Q: What does PBE hop and exchange barriers with kinetic Monte Carlo give for Pd/Pd(100) at −2% strain, 358 K and 0.001 ML/s?
A: The atoms swapped into the seed is 0.0 %.

Task: estimate the PET-MAD result for the (210) facet of orthorhombic NbRuAs (space group Pnma, orthorhombic).
Answer: transition-state energy for splitting N2 by a learned potential, which relaxed the structures 0.84 eV, adsorption energy of whole N2 by a learned potential, which relaxed the structures -0.75 eV and energy of N2's fragments side by side by a learned potential, which relaxed the structures -0.40 eV

Q: What does r2SCAN give for triclinic Pb₂GaF₇ (space group P1̄, triclinic)?
A: The magnetic moment is 0.00 μB per atom.

Q: What does VASP (PBEsol) give for crystalline ZrRe (B₂) at Re-richness level 0.7?
A: The share of {100} facets is 98.7 %, the mean work function is 3.56 eV and the mean surface stress is 1.32 N/m.